DFT results

Within DFT-r2SCAN, interstitially incorporated Ir in H-containing amorphous SiOCN (11% H) (charge 0, mean over cells' lowest sites) (remark: this method missed its lab check; the glass is a bond-switching model) is found to have a nearest-neighbor distance of Ir of 1.85 Å.